Calculated properties

According to learned potential, on a structure that it relaxed and DFT didn't, a (10-10)-oriented surface of Pt6Pb2Si (P-62m) (slab: large) has an adsorption energy of O by a learned potential, on a structure that it relaxed and DFT didn't of 1.62 eV, an adsorption energy of OH by a learned potential, on a structure that it relaxed and DFT didn't of 0.43 eV and an adsorption energy of O less that of OH by a learned potential, on a structure that it relaxed and DFT didn't of 1.18 eV.
At the learned potential, on a structure that it relaxed and DFT didn't level, the (110) surface of ZnIn2GeN4 (Pmn21) shows an adsorption energy of O by a learned potential, on a structure that it relaxed and DFT didn't of 2.15 eV, an adsorption energy of S by a learned potential, on a structure that it relaxed and DFT didn't of -0.79 eV and an adsorption energy of O less that of S by a learned potential, on a structure that it relaxed and DFT didn't of 2.94 eV.